1. Sc2PdPtGa4 (space group Amm2): DFT (r2SCAN) average net Bader charge per Sc atom 1.60 e, average net Bader charge per Pd atom -1.27 e, average net Bader charge per Pt atom -1.71 e, average net Bader charge per Ga atom -0.05 e
2. I₆LiPb₂Rb (space group R3): r2SCAN+rVV10 average net Bader charge per Rb atom 0.82 e, average net Bader charge per Li atom 0.92 e, average net Bader charge per Pb atom 1.02 e, average net Bader charge per I atom -0.63 e
3. C6H9ClCuN2O4 (space group P-1): r2SCAN+rVV10 average net Bader charge per N atom -1.29 e, average net Bader charge per H atom 0.34 e, average net Bader charge per Cu atom 1.15 e, average net Bader charge per C atom 0.66 e, average net Bader charge per O atom -1.24 e, average net Bader charge per Cl atom -0.63 e
4. O₆TiY₂Zn (space group R3): DFT (r2SCAN) average net Bader charge per Y atom 2.25 e, average net Bader charge per Zn atom 1.35 e, average net Bader charge per Ti atom 2.31 e, average net Bader charge per O atom -1.36 e
5. TaRuAs (space group Pnma): DFT (r2SCAN) average net Bader charge per Ta atom 1.32 e, average net Bader charge per Ru atom -0.55 e, average net Bader charge per As atom -0.77 e
6. rucklidgeite (Bi₂PbTe₄): r2SCAN+rVV10 average net Bader charge per Pb atom 0.73 e, average net Bader charge per Bi atom 0.77 e, average net Bader charge per Te atom -0.57 e
7. Mg₂P₃Sr₂ (space group C2/m): DFT (r2SCAN) average net Bader charge per Sr atom 1.44 e, average net Bader charge per Mg atom 1.60 e, average net Bader charge per P atom -2.02 e
8. dysprosium chromite (space group Pnma): r2SCAN+U average net Bader charge per Dy atom 2.19 e, average net Bader charge per Cr atom 1.85 e, average net Bader charge per O atom -1.35 e
9. rubidium cadmium fluoride (space group R3̄c): DFT (r2SCAN) average net Bader charge per Rb atom 0.91 e, average net Bader charge per Cd atom 1.49 e, average net Bader charge per F atom -0.80 e
10. Cs₄GePbZn₂ (space group Amm2): DFT (r2SCAN) average net Bader charge per Cs atom 0.67 e, average net Bader charge per Zn atom -0.20 e, average net Bader charge per Pb atom -1.14 e, average net Bader charge per Ge atom -1.12 e
11. Mo₂OsTi₈ (space group C2/m): DFT (r2SCAN) average net Bader charge per Ti atom 0.82 e, average net Bader charge per Mo atom -1.70 e, average net Bader charge per Os atom -3.19 e
12. BaSi₆Y₂ (space group P6/mmm): DFT (r2SCAN) average net Bader charge per Ba atom 1.06 e, average net Bader charge per Y atom 1.66 e, average net Bader charge per Si atom -0.73 e
13. Sr7Ge3N2 (space group Cmmm): DFT (r2SCAN) average net Bader charge per Sr atom 1.32 e, average net Bader charge per Ge atom -1.74 e, average net Bader charge per N atom -2.02 e
14. F₆NaRb₂Tl (space group Fm3̄m): DFT (r2SCAN) average net Bader charge per Rb atom 0.91 e, average net Bader charge per Na atom 0.90 e, average net Bader charge per Tl atom 1.90 e, average net Bader charge per F atom -0.77 e
15. strontium monogermanide (space group Cmcm): DFT (r2SCAN) average net Bader charge per Sr atom 1.30 e, average net Bader charge per Ge atom -1.30 e
16. Rb3BeH5 (space group I4/mcm): DFT (r2SCAN) average net Bader charge per Rb atom 0.80 e, average net Bader charge per Be atom 1.61 e, average net Bader charge per H atom -0.80 e
17. Hf2Ni7 (space group C2/m): DFT (r2SCAN) average net Bader charge per Hf atom 1.66 e, average net Bader charge per Ni atom -0.48 e
18. Ir₂ZnZr₃ (space group P4/mmm): DFT (r2SCAN) average net Bader charge per Zr atom 1.54 e, average net Bader charge per Ir atom -1.83 e, average net Bader charge per Zn atom -0.96 e
19. B₄LuRu (space group Pbam): DFT (r2SCAN) average net Bader charge per Lu atom 1.79 e, average net Bader charge per Ru atom 0.02 e, average net Bader charge per B atom -0.45 e
20. C₁₅H₁₁BrF₃NO₂S (space group P2₁): r2SCAN+rVV10 average net Bader charge per C atom 0.23 e, average net Bader charge per H atom 0.07 e, average net Bader charge per O atom -0.96 e, average net Bader charge per N atom -0.58 e, average net Bader charge per S atom 0.30 e, average net Bader charge per Br atom -0.01 e
21. C₁₄H₁₂N₄PbS₂ (space group Pc): r2SCAN+rVV10 average net Bader charge per Pb atom 1.36 e, average net Bader charge per C atom 0.21 e, average net Bader charge per N atom -1.38 e, average net Bader charge per H atom 0.06 e, average net Bader charge per S atom 0.19 e
22. Na₃O₁₂Ta₄Yb (space group Pm): DFT (r2SCAN) average net Bader charge per Na atom 0.89 e, average net Bader charge per Yb atom 1.76 e, average net Bader charge per Ta atom 2.91 e, average net Bader charge per O atom -1.34 e
23. Ag₄Mg₂Sr₃ (space group C2/m): DFT (r2SCAN) average net Bader charge per Sr atom 1.33 e, average net Bader charge per Mg atom 1.11 e, average net Bader charge per Ag atom -1.55 e
24. O₅PSb (space group Fddd): DFT (r2SCAN) average net Bader charge per Sb atom 3.20 e, average net Bader charge per P atom 3.90 e, average net Bader charge per O atom -1.42 e
25. HfPtZn₂ (space group F4̄3m): DFT (r2SCAN) average net Bader charge per Hf atom 1.66 e, average net Bader charge per Pt atom -1.74 e, average net Bader charge per Zn atom 0.04 e
26. FeGeMnRu (space group F4̄3m): DFT (r2SCAN) average net Bader charge per Mn atom 0.64 e, average net Bader charge per Fe atom 0.11 e, average net Bader charge per Ru atom -0.72 e, average net Bader charge per Ge atom -0.02 e
27. Ga₃Hf₄Nb (space group I4/mcm): DFT (r2SCAN) average net Bader charge per Hf atom 1.08 e, average net Bader charge per Nb atom 0.29 e, average net Bader charge per Ga atom -1.53 e
28. MnAl2Se2S2 (space group C2): DFT (r2SCAN) average net Bader charge per Mn atom 1.20 e, average net Bader charge per Al atom 2.29 e, average net Bader charge per Se atom -1.40 e, average net Bader charge per S atom -1.49 e
29. Ba₃P₃Sn (space group Pnma): r2SCAN+rVV10 average net Bader charge per Ba atom 1.32 e, average net Bader charge per Sn atom 0.53 e, average net Bader charge per P atom -1.50 e
30. Li4CrWPo2O12 (space group P1): DFT (r2SCAN) average net Bader charge per Li atom 0.90 e, average net Bader charge per Cr atom 2.23 e, average net Bader charge per W atom 3.12 e, average net Bader charge per Po atom 2.41 e, average net Bader charge per O atom -1.15 e
31. B₂₀InNi₂₁ (space group Pm3̄m): DFT (r2SCAN) average net Bader charge per Ni atom 0.22 e, average net Bader charge per In atom 0.61 e, average net Bader charge per B atom -0.26 e
32. Al₃Co₂NiZr₃ (space group P6̄2m): DFT (r2SCAN) average net Bader charge per Zr atom 1.43 e, average net Bader charge per Co atom -1.93 e, average net Bader charge per Ni atom -3.01 e, average net Bader charge per Al atom 0.86 e